First-principles data

PBE0@PBE gives KTlCl2 in P-3m1 (on the lattice of KTlBr2) a calculated direct gap Eg,dir of 5.405 eV. LDA gives the potassium tantalum sulfide KTaS₃ in R3m a calculated direct gap Eg,dir of 1.663 eV. GW (G0W0 from PBE) predicts that the lanthanum yttrium oxide LaYO₃ in P3m1 has a calculated direct gap Eg,dir of 6.110 eV. HSE06@PBE predicts that ordered SrHf₀.₅Zr₀.₅O₃ in P4/mmm (using the Ba₂HfZrO₆ cell parameters) has a calculated direct gap Eg,dir of 5.653 eV. PBE predicts that SnGeSiN₄ in Pm ([010], [001] shear strain component = +3.6%) has a calculated direct gap Eg,dir of 1.571 eV. HSE06@PBE predicts that ZrSiGe₂O₈ in P1̄ has a calculated direct gap Eg,dir of 3.843 eV. HSE06@PBE gives Rb2CaH4 in I4/mmm (-1% biaxial strain in the (110) plane) a calculated direct gap Eg,dir of 4.469 eV. PBE0@PBE predicts that ordered Ba₀.₅Ca₀.₅WO₄ in I4̄ (under an applied pressure of 15 GPa) has a calculated direct gap Eg,dir of 6.754 eV.